DFT results

| Compound | Theory | Remark | E_form (ref. CH4(g), H2O(g), H2(g)) [eV] |
|---|---|---|---|
| adsorbed CHC(O)CHCCHC on Ru(0001) | rev-vdW-DF2 | this method missed its lab check | 6.02 |